orthorhombic intermetallic YAgAl2 (space group Cmcm)
functional: DFT-r2SCAN
volume: 19.7 Å³ per atom

monoclinic Cu2ZnGeTeS3 (space group Cm)
functional: DFT-r2SCAN
volume: 20.5 Å³ per atom

orthorhombic dysprosium tungsten boride (DyWB4) (space group Pbam)
functional: DFT-HSE06
remark: 4f levels left out
computed band gap: 0.38 eV

orthorhombic titanium tin oxide (TiSnO4) (space group Cmmm), no spin
functional: DFT-r2SCAN
formation energy: -2.57 eV per atom

cubic niobium ruthenium boride (Nb2Ru6B) (space group Fm-3m), (331) facet
functional: r2SCAN+rVV10
surface energy: 3.35 J/m²

Ta2Ge (space group I4/mcm), spin-orbit: if heavy
functional: Eliashberg theory (on r2SCAN's linear response, with PBEsol's spin-orbit correction)
coherence length without defects in r2SCAN, with any correction for spin-orbit coupling: 207 nm
product of λ and the phonons' mean square energy in r2SCAN, with any correction for spin-orbit coupling: 120 meV²

orthorhombic Cd3Te2S (space group Imm2)
functional: DFT-r2SCAN
formation energy: -0.63 eV per atom

ABW-type RbAlSiO4
functional: DFT-HSE06
computed least direct gap: 6.36 eV
computed band gap with spin-orbit coupling: 6.36 eV

hexagonal CaAl9ZrO15(BO3) (space group P6_3/m)
functional: DFT-HSE06
computed band gap: 6.68 eV

orthorhombic barium tin oxide (BaSn2O5) (space group Pbam)
functional: Boltzmann equation in the hybrid HSE06
share of the lattice thermal conductivity that is tunnelling between modes in HSE06 at 300 K: 4.68 %
ratio of the best direction's lattice thermal conductivity to the worst's at 300 K by the Boltzmann equation in HSE06: 1.52
lattice thermal conductivity in its worst direction at 300 K by the Boltzmann equation in HSE06: 6.18 W/(m K)
mean width of the phonons, as a share of their frequency, in HSE06 at 300 K: 1.4 %
mean lattice thermal conductivity at 300 K by the Boltzmann equation in HSE06: 8.22 W/(m K)

tetragonal MgGa2SiN4 (space group I-42m)
functional: DFT-r2SCAN
lattice thermal conductivity along a at 300 K by the Boltzmann equation in r2SCAN: 88.95 W/(m K)
lattice thermal conductivity along b at 300 K by the Boltzmann equation in r2SCAN: 88.95 W/(m K)
lattice thermal conductivity along c at 300 K by the Boltzmann equation in r2SCAN: 80.95 W/(m K)
free path beyond which half of the heat is carried at 300 K by the Boltzmann equation in r2SCAN: 296.9 nm
mean lattice thermal conductivity with one isotope of each element at 300 K by the Boltzmann equation in r2SCAN: 92.19 W/(m K)
share of the heat-carrying phonons' scattering that is by four-phonon collisions at 300 K by the Boltzmann equation in r2SCAN: 2.0 %

hexagonal tantalum vanadium silicide (Ta2V3Si) (space group P6_3/mmc), (10-12) facet
functional: DFT-r2SCAN
surface energy: 2.94 J/m²